{"formula": "monoclinic O6 Ru1 Sr2 Ta1", "sg": "P21/c, monoclinic", "case": "neutral v_{O} center", "xc": "r2SCAN", "change in net spin moment caused by a single vacancy [μB]": 0.00}
{"formula": "rhombohedral P3 Ti2", "sg": "R-3m, rhombohedral", "xc": "r2SCAN", "calculated density [g/cm3]": 3.73, "ΔE vs. competing phases [meV/atom]": 112, "cohesive energy [eV per atom]": 4.85, "electronic DOS g(E_F) [per eV per atom]": 0.50}